Simulation summary

the TS1 structure for attack of HF on Al(NH2)2(NH3)-NHAl(NH2)2(NH3) (a molecular model of AlN) leading to Al–N cleavage in water (3 further explicit waters, etchant at 1 mol/L, a path on which the metal first binds the new group; at this point: Al-F forms) was studied in ωB97M-V/SMD//B3LYP-D4, where its Al-N WBO (bond to leaving group) equals 0.45, its intrinsic atomic orbital partial charge on the central aluminum atom equals 1.39 e, its q_IAO(leaving N) equals -1.00 e and its Al-F Wiberg bond order (forming bond) equals 0.15.